Computed values

* SnSeTe (P21/m): r2SCAN+D3(BJ) density of states within about 0.2 eV of the Fermi energy 0.143 states/eV per atom